Simulation summary

With HSE06, we obtain for Hg$_{2}$Zn$_{2}$MgS$_{3}$Se$_{2}$ [C2, monoclinic] an energy of mixing ΔE$_{mix}$ (reference states: MgZn$_{4}$S$_{3}$Se$_{2}$ and MgHg$_{4}$S$_{3}$Se$_{2}$, both in space group I$\bar{4}$m2) of 3.004 meV/atom.
With HSE06, we obtain for Mg2Zn5Hg3S6Se4 [C2] an energy of mixing ΔE$_{mix}$ (reference states: MgZn$_{4}$S$_{3}$Se$_{2}$ and MgHg$_{4}$S$_{3}$Se$_{2}$, both in space group I$\bar{4}$m2) of 1.666 meV/atom.